Computed values

| crystal | system | theory | remark | result |
|---|---|---|---|---|
| amorphous In-Ga-Zn oxide (In:Ga:Zn = 2:1:2) | O atom (neighbours Ga at 1.84 Å (which has 4 O), Zn at 1.98 Å (4 O), Zn at 2.05 Å (3 O), Zn at 2.08 Å (4 O); 2.99 Å from the defect) at an O vacancy holding two H (charge 0; as two H on metals; the missing O was bonded to 1 In, 1 Ga and 2 Zn; nearest metals Zn at 2.0 Å, Zn at 2.0 Å, Ga at 2.5 Å, In at 2.8 Å and Zn at 3.1 Å) | LAK on r2SCAN geometries | such values missed their lab check; a learned potential made the glass; includes a lasting rearrangement of the glass; the sign means little, as η is near 1 | C_Q (e²qQ/h) of ¹⁷O 2.38 MHz; quadrupolar asymmetry parameter η$_Q$ 0.89 |
| amorphous In-Ga-Zn oxide (In:Ga:Zn = 10:1:1) | O atom (bonded to 2 In and 1 Ga; 2.96 Å from the defect) at an O vacancy holding one H (charge +1; as H on metal; the missing O was bonded to 2 In and 1 Ga; nearest metals Ga at 2.0 Å, In at 2.4 Å, In at 2.7 Å, In at 3.1 Å and In at 3.3 Å) | DFT (r2SCAN) | such values missed their lab check; a learned potential made the glass | C_Q (e²qQ/h) of ¹⁷O 4.85 MHz; quadrupolar asymmetry parameter η$_Q$ 0.44 |
| amorphous phase of InGaZnO$_4$ (3 K/ps quench) | O atom (bonded to 2 In and 1 Ga; 3.44 Å from the defect) at an O vacancy (charge 0; the missing O was bonded to 1 In and 2 Ga; nearest metals Ga at 1.7 Å, In at 1.9 Å, Ga at 2.4 Å, In at 3.3 Å and Ga at 3.4 Å) | DFT (r2SCAN) | such values missed their lab check; a learned potential made the glass; the sign means little, as η is near 1 | C_Q (e²qQ/h) of ¹⁷O 4.19 MHz; quadrupolar asymmetry parameter η$_Q$ 0.99 |
| amorphous In-Ga-Zn oxide (In:Ga:Zn = 1:3:6) | O atom (of a hydroxyl; neighbours Zn at 1.94 Å (which has 3 O), Zn at 2.01 Å (4 O), Zn at 2.15 Å (4 O); H at 0.994 Å; 0.99 Å from the defect) at interstitial H (charge +1; as a hydroxyl; nearest metals Zn at 2.4 Å, Zn at 2.5 Å, Zn at 2.5 Å, Zn at 2.6 Å and Ga at 2.8 Å) | HSE06 on r2SCAN geometries | such values missed their lab check; a learned potential made the glass | C_Q (e²qQ/h) of ¹⁷O -4.57 MHz; quadrupolar asymmetry parameter η$_Q$ 0.81 |
| amorphous oxide with a metal composition of In:Ga:Zn = 3:1:2 | O atom (bonded to 2 Ga and 1 Zn; 3.80 Å from the defect) at interstitial H (charge +1; as a hydroxyl; nearest metals In at 2.6 Å, In at 2.7 Å, Ga at 2.9 Å, In at 3.0 Å and Ga at 3.1 Å) | LAK on r2SCAN geometries | such values missed their lab check; a learned potential made the glass | C_Q (e²qQ/h) of ¹⁷O -4.75 MHz |
| amorphous Ga-Zn oxide (Ga:Zn = 5:1) | O atom (bonded to 2 Ga and 2 Zn; to 2 Ga and 1 Zn without the defect; 3.70 Å from the defect) at an O vacancy holding one H (charge -1; as H on metal; the missing O was bonded to 2 Ga and 1 Zn; nearest metals Ga at 1.2 Å, Ga at 1.8 Å, Zn at 2.5 Å, Ga at 3.3 Å and Ga at 3.3 Å) | HSE06 on r2SCAN geometries | such values missed their lab check; a learned potential made the glass; metals trap two of the electrons, and in HSE06 such forms are almost never as stable as charge +1 | C_Q (e²qQ/h) of ¹⁷O -2.46 MHz |
| amorphous GaZnO_x (Ga/Zn = 1/5) | O atom (bonded to 4 Zn; 3.58 Å from the defect) at interstitial H (charge -1; as a hydroxyl; nearest metals Ga at 2.4 Å, Zn at 2.5 Å, Zn at 2.5 Å, Zn at 2.6 Å and Zn at 3.0 Å) | DFT (r2SCAN) | such values missed their lab check; a learned potential made the glass; it may ionize in a larger cell; metals trap two of the electrons, and in HSE06 such forms are almost never as stable as charge +1; includes a lasting rearrangement of the glass | C_Q (e²qQ/h) of ¹⁷O 1.75 MHz; quadrupolar asymmetry parameter η$_Q$ 0.61 |
| amorphous oxide with a metal composition of In:Ga:Zn = 4:2:3 | O atom (bonded to 3 In and 1 Zn; 3.31 Å from the defect) at an O vacancy holding one H (charge +1; as H on metal; the missing O was bonded to 1 In, 1 Ga and 2 Zn; nearest metals Zn at 1.8 Å, Zn at 2.1 Å, In at 2.5 Å, Ga at 2.9 Å and Zn at 3.4 Å) | LAK on r2SCAN geometries | such values missed their lab check; a learned potential made the glass; the sign means little, as η is near 1 | C_Q (e²qQ/h) of ¹⁷O -1.87 MHz |
| amorphous oxide with a metal composition of In:Ga:Zn = 2:2:1 | O atom (bonded to 1 In and 2 Ga at 1.86 to 2.09 Å), defect-free, melt-quenched sample 3 | r2SCAN with semicore states | such values missed their lab check; a learned potential made the glass | C_Q (e²qQ/h) of ¹⁷O 2.91 MHz |
| amorphous oxide with a metal composition of In:Ga:Zn = 1:2:1 | O atom (bonded to 2 Ga and 1 Zn; to 3 Ga without the defect; 2.30 Å from the defect) at an O vacancy (charge +2; the missing O was bonded to 3 Ga; nearest metals Ga at 2.0 Å, Ga at 2.1 Å, Ga at 2.2 Å, Zn at 2.7 Å and Zn at 3.1 Å) | HSE06 on r2SCAN geometries | such values missed their lab check; a learned potential made the glass | C_Q (e²qQ/h) of ¹⁷O 5.17 MHz |
| amorphous oxide with a metal composition of In:Ga:Zn = 1:3:2 | O atom (bonded to 2 Ga and 1 Zn; 2.68 Å from the defect) at an O vacancy holding one H (charge +1; as H on metal; the missing O was bonded to 1 In and 2 Ga; nearest metals Ga at 1.9 Å, Ga at 1.9 Å, In at 2.7 Å, Zn at 3.4 Å and In at 3.5 Å) | HSE06 on r2SCAN geometries | such values missed their lab check; a learned potential made the glass | C_Q (e²qQ/h) of ¹⁷O 4.57 MHz |
| amorphous oxide with a metal composition of In:Ga:Zn = 1:1:2 | O atom (bonded to 1 In and 2 Zn at 1.88 to 2.08 Å), defect-free, melt-quenched sample 3 | HSE06 on r2SCAN geometries | such values missed their lab check; a learned potential made the glass | C_Q (e²qQ/h) of ¹⁷O 4.58 MHz |
| amorphous InGaO_x (In/Ga = 1/1) | O atom (bonded to 2 In and 1 Ga; 3.12 Å from the defect) at interstitial H (charge -1; as H on metal; nearest metals Ga at 1.6 Å, Ga at 2.5 Å, Ga at 2.5 Å, In at 2.9 Å and Ga at 3.2 Å) | HSE06 on r2SCAN geometries | such values missed their lab check; a learned potential made the glass; usually not the lowest form at this charge | C_Q (e²qQ/h) of ¹⁷O 5.91 MHz |
| amorphous oxide with a metal composition of In:Ga:Zn = 2:1:1 | O atom (bonded to 1 In, 1 Ga and 2 Zn; 3.81 Å from the defect) at an O vacancy holding two H (charge +2; as one H on metal and a hydroxyl; the missing O was bonded to 1 In, 1 Ga and 1 Zn; nearest metals Ga at 1.8 Å, Zn at 2.1 Å, In at 2.1 Å, Ga at 3.0 Å and Zn at 3.6 Å) | LAK on r2SCAN geometries | such values missed their lab check; a learned potential made the glass; includes a lasting rearrangement of the glass | C_Q (e²qQ/h) of ¹⁷O 2.98 MHz |
| amorphous In-Ga-Zn oxide (In:Ga:Zn = 2:1:3) | O atom (bonded to 2 In and 2 Zn; 3.05 Å from the defect) at an O vacancy (charge 0; the missing O was bonded to 2 In, 1 Ga and 1 Zn; nearest metals Ga at 1.7 Å, In at 2.1 Å, In at 2.4 Å, Zn at 2.7 Å and Zn at 2.9 Å) | LAK on r2SCAN geometries | such values missed their lab check; a learned potential made the glass; it may ionize in a larger cell; the sign means little, as η is near 1 | C_Q (e²qQ/h) of ¹⁷O -3.05 MHz |
| amorphous InZnO_x (In/Zn = 1/5) | O atom (bonded to 1 In and 2 Zn; to 1 In and 3 Zn without the defect; 1.52 Å from the defect) at interstitial H (charge -1; as a hydroxyl; nearest metals Zn at 2.4 Å, Zn at 2.5 Å, Zn at 2.5 Å, Zn at 2.6 Å and Zn at 2.7 Å) | DFT (r2SCAN) | such values missed their lab check; a learned potential made the glass; metals trap two of the electrons, and in HSE06 such forms are almost never as stable as charge +1; includes a lasting rearrangement of the glass; the sign means little, as η is near 1 | C_Q (e²qQ/h) of ¹⁷O -3.31 MHz; quadrupolar asymmetry parameter η$_Q$ 0.99 |
| amorphous oxide with a metal composition of In:Ga:Zn = 1:4:1 | O atom (bonded to 2 Ga and 1 Zn; 3.84 Å from the defect) at interstitial H (charge +1; as a hydroxyl; nearest metals Ga at 2.5 Å, Zn at 2.5 Å, In at 3.0 Å, Ga at 3.4 Å and In at 3.4 Å) | LAK on r2SCAN geometries | such values missed their lab check; a learned potential made the glass | C_Q (e²qQ/h) of ¹⁷O 5.43 MHz |
| amorphous In$_2$O$_3$ | O atom (bonded to 4 In; 3.65 Å from the defect) at an O vacancy holding one H (charge +1; as H on metal; the missing O was bonded to 3 In; nearest metals In at 1.9 Å, In at 2.0 Å, In at 2.9 Å, In at 3.6 Å and In at 3.7 Å) | HSE06 on r2SCAN geometries | such values missed their lab check; a learned potential made the glass; the sign means little, as η is near 1 | C_Q (e²qQ/h) of ¹⁷O -1.81 MHz |
| amorphous In-Ga oxide (In:Ga = 3:1) | O atom (bonded to 3 In; 2.67 Å from the defect) at interstitial H (charge +1; as a hydroxyl; nearest metals In at 2.5 Å, In at 2.7 Å, In at 2.7 Å, In at 2.9 Å and In at 3.2 Å) | DFT (r2SCAN) | such values missed their lab check; a learned potential made the glass | C_Q (e²qQ/h) of ¹⁷O 4.09 MHz; quadrupolar asymmetry parameter η$_Q$ 0.43 |
| amorphous InZnO_x (In/Zn = 5/1) | O atom (bonded to 3 In and 1 Zn; to 2 In and 1 Zn without the defect; 3.71 Å from the defect) at an O vacancy (charge 0; the missing O was bonded to 4 In; nearest metals In at 2.1 Å, In at 2.2 Å, In at 2.6 Å, In at 2.7 Å and Zn at 3.3 Å) | DFT (r2SCAN) | such values missed their lab check; a learned potential made the glass; the structure isn't a minimum in HSE06 | C_Q (e²qQ/h) of ¹⁷O 3.12 MHz; quadrupolar asymmetry parameter η$_Q$ 0.37 |
| amorphous Ga-Zn oxide (Ga:Zn = 1:1) | O atom (bonded to 1 Ga and 2 Zn at 1.83 to 1.96 Å), defect-free, quenched sample 2 | HSE06 on r2SCAN geometries | such values missed their lab check; a learned potential made the glass | C_Q (e²qQ/h) of ¹⁷O 5.59 MHz |
| amorphous oxide with a metal composition of In:Ga:Zn = 3:2:1 | O atom (bonded to 1 In and 2 Ga; 3.90 Å from the defect) at interstitial H (charge -1; as H on metal; nearest metals Ga at 1.8 Å, In at 2.0 Å, Zn at 2.4 Å, In at 2.5 Å and Ga at 2.8 Å) | HSE06 on r2SCAN geometries | such values missed their lab check; a learned potential made the glass; usually not the lowest form at this charge; includes a lasting rearrangement of the glass | C_Q (e²qQ/h) of ¹⁷O 3.61 MHz |
| amorphous oxide with a metal composition of In:Ga:Zn = 5:1:6 | O atom (bonded to 1 In and 3 Zn at 1.93 to 2.21 Å), defect-free, melt-quenched sample 4 | r2SCAN with semicore states | such values missed their lab check; a learned potential made the glass | C_Q (e²qQ/h) of ¹⁷O 3.39 MHz |
| amorphous oxide with a metal composition of In:Ga:Zn = 3:1:1 | O atom (bonded to 2 In and 1 Ga at 1.88 to 2.15 Å) (the higher in coupling of 2 such), defect-free, melt-quenched sample 4 | HSE06 on r2SCAN geometries | such values missed their lab check; a learned potential made the glass | C_Q (e²qQ/h) of ¹⁷O 3.49 MHz |